## 4H-silicon carbide, defect pair of substitutional Ga on the Si site and substitutional vanadium on the Si site, 4H polytype, charge -1, spin 1/2, on the hexagonal site of Si and the quasi-cubic site of Si, about Cs symmetry, nucleus: V with 4 C at 1.92 to 1.98 Å, part of the defect and with the most spin
r²SCAN on HSE06 geometries results
remark: transition-metal guests' couplings missed their lab check; the orbital term is left out, and may be large
isotropic ⁵¹V hyperfine coupling constant: -14.8 MHz
⁵¹V anisotropic hyperfine coupling constant b (A_∥ = A_iso + 2b): -81.3 MHz